PBE run on NaNO₃ (R32), [11̄00]–[0001] shear strain: +4.5% finished: energy relative to the unstrained cell = 0.684 meV/atom, shear stress = 0.354 GPa
PBEsol run on ScPb₂TaO₆ (Amm2), (010) biaxial strain, ε = +3.6% finished: energy relative to the unstrained cell = 22.64 meV/atom, mean in-plane stress, positive in tension = 6.862 GPa
PBE run on θ-Al₂O₃, (001) biaxial strain, ε = +2% finished: energy relative to the unstrained cell = 9.258 meV/atom, mean in-plane stress, positive in tension = 7.575 GPa
PBEsol run on rutile SnO2 (P42/mnm), +1.6% biaxial strain in the (001) plane finished: energy relative to the unstrained cell = 5.026 meV/atom, mean in-plane stress, positive in tension = 4.344 GPa
CHGNet 0.3.0 (machine-learned potential) run on FeCoPdNi (Pmmm), (100) biaxial strain, ε = -1.5% finished: energy relative to the unstrained cell = 0.972 meV/atom, mean in-plane stress, positive in tension = -0.840 GPa
MACE-MPA-0 (machine-learned potential) run on NaScMn₄As₄ (C2/m), ε_biax = +2% in the (010) plane, all other strains zero finished: energy relative to the unstrained cell = 5.545 meV/atom, mean in-plane stress, positive in tension = 2.506 GPa
rev-vdW-DF2 run on ilmenite-type CaSnO₃, [0001] axis strained uniaxially by +1% finished: energy relative to the unstrained cell = 0.577 meV/atom, uniaxial stress, positive in tension = 1.356 GPa
GFN1-xTB (tight binding) run on ordered Ge₀.₇₅Si₀.₂₅ (P4̄m2), [001] axis strained uniaxially by -1% finished: energy relative to the unstrained cell = 0.526 meV/atom, uniaxial stress, positive in tension = -0.720 GPa
PET-MAD-S 1.6 (machine-learned potential) run on cuprite (Cu₂O), +3% [111] uniaxial strain, lateral dimensions fixed finished: energy relative to the unstrained cell = 4.861 meV/atom, uniaxial stress, positive in tension = 4.021 GPa
MACE-MPA-0 (machine-learned potential) run on CrFeCN (P3m1), (0001) biaxial strain, ε = -2.4% (remark: doubtful) finished: energy relative to the unstrained cell = 18.81 meV/atom, mean in-plane stress, positive in tension = -14.29 GPa
rigid-ion Morse (force field) run on ordered Mg₀.₅Zn₀.₅O (P4̄m2), ε_biax = +2.4% in the (001) plane, all other strains zero finished: energy relative to the unstrained cell = 11.09 meV/atom, mean in-plane stress, positive in tension = 5.922 GPa
PET-OMAD-S (machine-learned potential) run on SnGe₂N₄ (Imma), (001) biaxial strain, ε = +2% finished: energy relative to the unstrained cell = 9.109 meV/atom, mean in-plane stress, positive in tension = 6.487 GPa
PET-OMAD-S (machine-learned potential) run on Cu₂BiSb (P6̄m2), (0001) biaxial strain, ε = -2% finished: energy relative to the unstrained cell = 6.526 meV/atom, mean in-plane stress, positive in tension = -2.671 GPa
PET-OMat-S (machine-learned potential) run on ZrTaCoSi₂ (I4̄m2), ε_biax = -3% in the (001) plane, all other strains zero finished: energy relative to the unstrained cell = 35.69 meV/atom, mean in-plane stress, positive in tension = -13.14 GPa
rev-vdW-DF2 run on ordered Sn₀.₇₅Ge₀.₂₅O (P2₁), (010) biaxial strain, ε = -1% finished: energy relative to the unstrained cell = 1.290 meV/atom, mean in-plane stress, positive in tension = -0.858 GPa
GFN1-xTB (tight binding) run on In₂GaAl₃P₆ (P4̄m2), ε_biax = -3% in the (110) plane, all other strains zero finished: energy relative to the unstrained cell = 21.85 meV/atom, mean in-plane stress, positive in tension = -5.446 GPa
PET-OMat-S (machine-learned potential) run on rhombohedral Bi (R-3m), +3% shear strain between [0001] and [11-20] finished: energy relative to the unstrained cell = 0.847 meV/atom, shear stress = 0.223 GPa
PBEsol run on cubic BaTiO3 (Pm-3m), +0.5% uniaxial strain along [110] finished: energy relative to the unstrained cell = 0.270 meV/atom, uniaxial stress, positive in tension = 1.460 GPa
PBEsol run on LaScTa2O8 (Cm), +2% biaxial strain in the (001) plane, other dimensions held finished: energy relative to the unstrained cell = 8.354 meV/atom, mean in-plane stress, positive in tension = 5.126 GPa
Stillinger-Weber (force field) run on ordered ZnSe₀.₈₇₅Te₀.₁₂₅ (R3m), +1.5% [0001] uniaxial strain, lateral dimensions fixed finished: energy relative to the unstrained cell = 1.711 meV/atom, uniaxial stress, positive in tension = 1.558 GPa
r2SCAN+rVV10 run on Rb₂NiTe₂ (Immm), +2% [010] uniaxial strain, lateral dimensions fixed finished: energy relative to the unstrained cell = 1.633 meV/atom, uniaxial stress, positive in tension = 0.778 GPa
rigid-ion Morse (force field) run on cubic SrTiO3 (Pm-3m), -3% biaxial strain in the (111) plane finished: energy relative to the unstrained cell = 27.76 meV/atom, mean in-plane stress, positive in tension = -12.96 GPa
PET-OMat-S+D3(BJ) (machine-learned potential) run on HfZrSnSe6 (P3m1), +1% biaxial strain in the (0001) plane finished: energy relative to the unstrained cell = 2.128 meV/atom, mean in-plane stress, positive in tension = 1.345 GPa
CHGNet 0.3.0 (machine-learned potential) run on SnGeSi (Imm2), +1.6% biaxial strain in the (100) plane, other dimensions held (remark: doubtful: it relaxed to a cell whose proportions differ from the given one's by over 8%) finished: energy relative to the unstrained cell = 4.531 meV/atom, mean in-plane stress, positive in tension = 1.632 GPa
MACE-MPA-0 (machine-learned potential) run on OsFeNi₆ (C2/m), (001) biaxial strain, ε = -3% finished: energy relative to the unstrained cell = 27.31 meV/atom, mean in-plane stress, positive in tension = -13.01 GPa
MACE-MPA-0 (machine-learned potential) run on SrNi₂Ag₃ (P6/mmm), (0001) biaxial strain, ε = +0.5% finished: energy relative to the unstrained cell = 0.302 meV/atom, mean in-plane stress, positive in tension = 0.495 GPa
PET-OMAD-S (machine-learned potential) run on MgZn₅O₆ (P3̄m1), [112̄0] axis strained uniaxially by -1% finished: energy relative to the unstrained cell = 0.683 meV/atom, uniaxial stress, positive in tension = -2.281 GPa
r2SCAN+rVV10 run on ZrPCl (P3m1), (0001) biaxial strain, ε = +2.4% finished: energy relative to the unstrained cell = 10.10 meV/atom, mean in-plane stress, positive in tension = 2.808 GPa
r2SCAN+D3(BJ) run on Se (P3121), -2.25% biaxial strain in the (0001) plane, other dimensions held (remark: doubtful: it relaxed to a cell whose proportions differ from the given one's by over 8%) finished: energy relative to the unstrained cell = 3.288 meV/atom, mean in-plane stress, positive in tension = -0.779 GPa
PBE run on ordered Cd₀.₅Zn₀.₅O (P4̄m2), (100) biaxial strain, ε = +0.5% finished: energy relative to the unstrained cell = 0.313 meV/atom, mean in-plane stress, positive in tension = 0.797 GPa
SevenNet-0 (machine-learned potential) run on ordered PtGe₀.₁₂₅Si₀.₈₇₅ (Pm), (001) biaxial strain, ε = -2.4% finished: energy relative to the unstrained cell = 7.187 meV/atom, mean in-plane stress, positive in tension = -3.112 GPa
PBEsol run on α-quartz SiO2 (P3121), +2.4% biaxial strain in the (0001) plane, other dimensions held finished: energy relative to the unstrained cell = 2.477 meV/atom, mean in-plane stress, positive in tension = 1.594 GPa